First-principles data

CoSi2 (space group Fm-3m), randomly placed In atoms on Si sites, 12.1 per 100 lattice sites, or 18% of the Si sites
functional: DFT-PBEsol
density of states at the Fermi level: 0.41 states/(eV atom)

Rh (space group Fm-3m), randomly placed Ru atoms on Rh sites, 12.0 per 100 lattice sites
functional: DFT-PBEsol
density of states at the Fermi level: 1.1 states/(eV atom)

cubic purple gold (AuAl2) (space group Fm-3m), freestanding 1.49-nm-thick (110)-oriented thin film, 7 atomic layers
functional: RPBE on rescaled r²SCAN geometries
density of states at the Fermi level: 0.367 states/(eV atom)

cubic nickel monoaluminide (NiAl) (space group Pm-3m), ruthenium atoms randomly occupying nickel lattice sites, 6.1 per 100 lattice sites, or 12% of the Ni sites
functional: LDA on PBEsol geometries
density of states at the Fermi level: 0.44 states/(eV atom)

tetragonal copper dialuminide (CuAl2) (space group I4/mcm), freestanding 1.1-nm-thick (100)-oriented thin film, 11 atomic layers, both faces Al-terminated and cut 1.09 Å above the next Al layer, with 3.5 H atoms/nm² adsorbed in an ordered layer on the top face
functional: PBEsol on rescaled r²SCAN geometries
remark: partly reconstructed from the ideal cut
density of states at the Fermi energy per conductor atom: 0.364 states/(eV atom)

NiSi2 (space group Fm-3m), randomly placed Cl atoms on Si sites, 2.9 per 100 lattice sites, or 4% of the Si sites
functional: LDA on PBEsol geometries
remark: many defects may have changed form on relaxing
density of states at the Fermi level: 0.29 states/(eV atom)

cubic osmium monosilicide (OsSi) (space group Pm-3m), freestanding 1.03-nm-thick (100)-oriented thin film, 7 atomic layers, both faces Si-terminated
functional: DFT-r2SCAN
remark: magnetic here, unlike the bulk, perhaps spuriously; functionals differ widely on its moments
density of states at the Fermi level: 0.333 states/(eV atom)

Ti54Al36C10 (amorphous), melt-quenched
functional: LDA on PBEsol geometries
remark: some light atoms bonded to each other; a learned potential made the glass
density of states at the Fermi level: 0.86 states/(eV atom)

cubic copper (Cu) (space group Fm-3m), manganese atoms randomly occupying copper lattice sites, 2.9 per 100 lattice sites, begun with parallel moments
functional: LDA on PBEsol geometries
remark: from only two cells
density of states at the Fermi level: 0.35 states/(eV atom)

TiSi2 (space group Fddd), randomly placed Pt atoms on Ti sites, 2.9 per 100 lattice sites, or 9% of the Ti sites
functional: DFT-PBEsol
density of states at the Fermi level: 0.34 states/(eV atom)

Al3Hf (space group I4/mmm), free-standing 1.28 nm diameter [110] nanowire, D022 structure, 42 atoms per repeat, as Al31Hf11
functional: DFT-r2SCAN
density of states at the Fermi level: 0.634 states/(eV atom)

TaP (space group I41md), free-standing 1.83 nm thick (100) film, 11 atomic layers
functional: PBEsol on rescaled r²SCAN geometries
remark: functionals differ widely on its moments
density of states at the Fermi level: 0.270 states/(eV atom)

cubic scandium trialuminide (Al3Sc) (space group Pm-3m), ruthenium atoms randomly occupying aluminum lattice sites, 12.0 per 100 lattice sites, or 16% of the Al sites
functional: LDA on PBEsol geometries
density of states at the Fermi level: 0.47 states/(eV atom)

cubic cobalt monosilicide (CoSi) (space group P213), randomly distributed N interstitials, 6.2 per 100 lattice sites, begun with parallel moments
functional: LDA on PBEsol geometries
density of states at the Fermi level: 0.33 states/(eV atom)

Os2Al3 (space group I4/mmm), free-standing 2.83 nm thick (001) film, 20 atomic layers, both faces Al-terminated and cut 1.26 Å above the next Os layer
functional: RPBE on rescaled r²SCAN geometries
density of states at the Fermi level: 0.301 states/(eV atom)

PtAl (space group P213), free-standing 4.88 nm thick (100) film, 40 atomic layers, both faces Al/Pt-terminated and cut 0.92 Å above the next Al/Pt layer
functional: DFT-r2SCAN
density of states at the Fermi level: 0.122 states/(eV atom)

cubic molybdenum (Mo) (space group Im-3m), rhenium atoms randomly occupying molybdenum lattice sites, 25.0 per 100 lattice sites
functional: LDA on PBEsol geometries
density of states at the Fermi level: 0.85 states/(eV atom)

Al2Sc (space group Fd-3m), free-standing 0.36 nm thick (110) film, 3 atomic layers, both faces Al-terminated
functional: PBEsol on rescaled r²SCAN geometries
density of states at the Fermi level: 1.08 states/(eV atom)

Ru36Ta24N40 (amorphous), melt-quenched
functional: LDA on PBEsol geometries
remark: its elements have begun to separate, so it may depend on the cell's size; a learned potential made the glass
density of states at the Fermi level: 0.49 states/(eV atom)

RuAl (space group Pm-3m), randomly placed Ru atoms on Al sites, 11.8 per 100 lattice sites, or 24% of the Al sites, begun with parallel moments
functional: LDA on PBEsol geometries
density of states at the Fermi level: 0.73 states/(eV atom)

cubic ruthenium monosilicide (RuSi) (space group Pm-3m), freestanding 1.86-nm-thick (110)-oriented thin film, 9 atomic layers
functional: DFT-r2SCAN
density of states at the Fermi level: 0.247 states/(eV atom)

NiSi (space group Pnma), free-standing 1.28 nm thick (100) film, 20 atomic layers, both faces Si-terminated and cut 0.87 Å above the next Ni layer, with 5.4 F atoms/nm² adsorbed in an ordered layer on the top face
functional: RPBE on rescaled r²SCAN geometries
density of states at the Fermi energy per conductor atom: 0.495 states/(eV atom)

cubic iridium (Ir) (space group Fm-3m), titanium atoms randomly occupying iridium lattice sites, 5.8 per 100 lattice sites
functional: r²SCAN on PBEsol geometries
density of states at the Fermi level: 0.81 states/(eV atom)

trigonal Al3Cu2 (space group P-3m1), isolated [10-10] nanowire with a diameter of 0.99 nm, made, 38 atoms per repeat, as Al22Cu16
functional: RPBE on rescaled r²SCAN geometries
remark: run without spin, though it may be magnetic
density of states at the Fermi level: 0.713 states/(eV atom)

cubic nickel (Ni) (space group Fm-3m), freestanding 3-nm-thick (111)-oriented thin film, 15 atomic layers
functional: DFT-PBEsol
density of states at the Fermi level: 1.70 states/(eV atom)

hexagonal Al3Zr4 (space group P6/mmm), random vacancies on the Zr sublattice, 6.2 per 100 lattice sites, or 11% of the Zr sites, begun with parallel moments
functional: r²SCAN on PBEsol geometries
remark: many defects may have changed form on relaxing; this functional tends to overestimate metals' moments; relaxed without spin
density of states at the Fermi level: 0.58 states/(eV atom)

tetragonal tungsten disilicide (WSi2) (space group I4/mmm), freestanding 2.95-nm-thick (110)-oriented thin film, 13 atomic layers
functional: PBEsol + non-self-consistent spin-orbit coupling on rescaled r²SCAN geometries
density of states at the Fermi level: 0.257 states/(eV atom)

Ti36Si24N40 (amorphous), melt-quenched
functional: LDA on PBEsol geometries
remark: not fully relaxed; a learned potential made the glass
density of states at the Fermi level: 0.46 states/(eV atom)

cubic tungsten (W) (space group Im-3m), molybdenum atoms randomly occupying tungsten lattice sites, 6.0 per 100 lattice sites
functional: DFT-PBEsol
density of states at the Fermi level: 0.45 states/(eV atom)

hexagonal ruthenium metal (Ru) (space group P63/mmc), freestanding 0.68-nm-thick (11-20)-oriented thin film, 5 atomic layers, with 5 O atoms/nm² adsorbed in an ordered layer on the top face
functional: RPBE on rescaled r²SCAN geometries
remark: functionals differ widely on its moments
density of states at the Fermi energy per conductor atom: 1.34 states/(eV atom)

Ta45C30N25 (amorphous), melt-quenched
functional: LDA on PBEsol geometries
remark: some light atoms bonded to each other; a learned potential made the glass
density of states at the Fermi level: 0.30 states/(eV atom)

tetragonal niobium arsenide (NbAs) (space group I41md), freestanding 1.13-nm-thick (112)-oriented thin film, 10 atomic layers, unlike faces with the top one Nb-terminated, with 3.2 N atoms/nm² adsorbed in an ordered layer on the top face
functional: DFT-r2SCAN
remark: magnetic here, unlike the bulk, perhaps spuriously; functionals differ widely on its moments
density of states at the Fermi energy per conductor atom: 0.290 states/(eV atom)